Calculated properties

SiH2Cl2 on GaN(10-10) with full OH coverage of the top Ga atoms and full H coverage of the top N atoms (one per atom), associative (non-dissociative) adsorption at 1.01 nm⁻² | RPBE-D3//r2SCAN+rVV10 (remark: not checked against measurements; at best metastable, as a reacted form is lower in r2SCAN+rVV10) | adsorption energy, defined as E(adsorbate/surface) − E(surface) − E(free adsorbate): -0.52 eV
O2 adsorbed on amorphous Si3N4 with 4.3 F and 4.3 NH per nm², coverage 0.86 per nm², intact | HSE06-D3//r2SCAN+rVV10 (remark: not checked against measurements; one small patch, and a learned potential made the glass; the surface is metastable, as it has a lower form; at best metastable, as a reacted form is lower in r2SCAN+rVV10) | adsorption energy, defined as E(adsorbate/surface) − E(surface) − E(free adsorbate): -0.16 eV
NO adsorbed on Ru(0001) with a precoverage of 2.0 CH2CHCHCH2 nm⁻², periodic surface cell of 1.02 square nanometres | rev-vdW-DF2 (remark: this method missed its lab check on clean surfaces) | energy of adsorption (negative = exothermic): -3.00 eV | change in adsorption energy relative to the clean surface (positive = weaker binding): -0.14 eV
Rh(acac)(CO)2 adsorbed on Rh(211) precovered with 7.9 O per nm², 1.78 nm² cell, acac: acetylacetonate | rev-vdW-DF2 (remark: this method missed its lab check on clean surfaces; the surface itself rearranges) | energy of adsorption (negative = exothermic): -1.56 eV
trisilylamine adsorbed on chlorinated rutile TiO2(110), with 2.6 terminal Cl and 2.6 bridging Cl per nm², coverage 0.87 per nm², intact | r2SCAN+rVV10 (remark: not checked against measurements; depends on the slab's thickness; at best metastable, as a reacted form is lower in r2SCAN+rVV10) | adsorption energy, defined as E(adsorbate/surface) − E(surface) − E(free adsorbate): -0.94 eV